| crystal | case | functional | remark | result |
|---|---|---|---|---|
| bare CoSi2(111), ending in a Si-Co-Si trilayer | surface Co atom (bonded to 7 Si, and to O of the adsorbate; 0.5 Å below the adsorbate-free surface's top heavy atom) beside reacted CF3COOH (split into OH (on Co and Si) and C2F3O (on Co and Si)), coverage 0.91 per nm² | r2SCAN ΔSCF on r2SCAN+rVV10 geometries | its lab check passed, but had no case like this; other products may be lower | Co 2p3/2 CLS relative to the substrate component -0.32 eV; initial-state contribution to the Co 2p3/2 core-level shift relative to the substrate peak -0.10 eV; relaxation contribution to the Co 2p3/2 chemical shift with respect to the substrate peak -0.22 eV |
| adsorbate-free Co(0001) | surface Co atom (bonded to 9 Co, and to Cl and Mo of the adsorbate; 0.1 Å above the adsorbate-free surface's top heavy atom) beside the adsorbed product of the step MoCl4* → MoCl3* + Cl* (earlier: MoCl5 dissociates at its bond to Cl), coverage 1.19 per nm² | PBEsol ΔSCF on r2SCAN+rVV10 geometries | its lab check passed, but had no case like this; the product may have lower forms; about the mean of a spin-split line | Co 2p3/2 CLS relative to the substrate component -0.19 eV |